DFT results

Formula	Method	Remark	Interlayer binding energy [meV Å⁻²]	Interlayer separation [angstrom]	Interface dipole (ID) [eV]
SnSe2/ZrS3 heterobilayer	r2SCAN+rVV10	-	14.5	3.40	0.0762
ZrS2 on MoTe2	r2SCAN+rVV10	unreliable, as it has next to no gap	15.8	3.57	0.242
WSe2/PbI2 heterobilayer	r2SCAN+rVV10	-	11.8	3.65	0.0423
YOBr/MoSTe heterobilayer	r2SCAN+rVV10	-	13.3	3.75	-0.0746
WSeS on Bi2Se3	r2SCAN+rVV10	-	15.3	3.40	-0.0229
MoTe2 on Mo0.25W0.75Te2	r2SCAN+rVV10	-	17.1	3.89	-0.0105
GaGeTe/GeBi2Te4 heterobilayer	r2SCAN+rVV10	-	13.9	3.72	-0.0917
MoTeS/PbI2 heterobilayer	r2SCAN+rVV10	-	12.1	3.52	0.114
MoTe2/WSi2N4 heterobilayer	r2SCAN+rVV10	-	18.9	3.62	0.151
GeI2 on PtSTe	r2SCAN+rVV10	-	11.9	3.86	-0.0355
Mo0.5W0.5S2 on PtS2	r2SCAN+rVV10	-	16.1	3.40	-0.0132
GaSe/SnS heterobilayer	r2SCAN+rVV10	-	15.1	3.50	-0.0580
CaI2/MoTeSe heterobilayer	r2SCAN+rVV10	-	11.2	3.69	-0.0985
BiTeI/MoS2 heterobilayer	r2SCAN+rVV10	-	13.4	3.55	-0.0659
MoSi2N4/MoSSe heterobilayer	r2SCAN+rVV10	-	19.0	3.38	-0.151
PtSeTe/ZrSSe heterobilayer	r2SCAN+rVV10	unreliable, as it has next to no gap	14.7	3.59	-0.336